SiCl<sub>3</sub>CH<sub>3</sub> adsorbate on the Si termination of HfSi(210) (axis convention b < c < a)
functional: rev-vdW-DF2
d(Cl_ads–Hf_surf), shortest: 2.78 angstrom
length of the C–H bond in the adsorbed state: 1.10 angstrom
length of the C–Si bond in the adsorbed state: 1.84 angstrom
maximum Si-Cl bond length within the adsorbate: 2.11 angstrom

SiMeCl3 adsorbed on amorphous HfO2 with 6.7 OH per nm², coverage 0.84 per nm², intact
functional: r²SCAN+rVV10
remark: one small patch, and a learned potential made the glass; at best metastable, as a reacted form is lower in r2SCAN+rVV10; a bond of the surface opens
length of the shortest adsorbate-to-surface Cl-Hf bond: 2.76 angstrom
length of the shortest adsorbate-to-surface Si-O bond: 1.64 angstrom
shortest O-H···Cl hydrogen bond length, from surface H to acceptor Cl: 2.20 angstrom
largest-magnitude change in Si-Cl bond length on adsorption (signed): 0.303 angstrom
largest-magnitude change in Si-C bond length on adsorption (signed): 0.017 angstrom
largest-magnitude change in C-H bond length on adsorption (signed): -0.003 angstrom